{"compound": "amorphous InGaZnO4 (cooled at 270 K/ps)", "system": "Ga atom (bonded to 4 O; 3.93 Å from the defect) at an O vacancy (charge 0; the missing O was bonded to 2 In and 1 Zn; nearest metals Zn at 1.7 Å, In at 1.9 Å, In at 2.4 Å, Zn at 2.9 Å and Zn at 3.1 Å)", "method": "DFT (r2SCAN)", "remark": "such values missed their lab check; a learned potential made the glass", "nuclear quadrupole coupling constant C_Q of ⁷¹Ga [MHz]": 13.9, "quadrupolar asymmetry parameter ηQ": 0.14}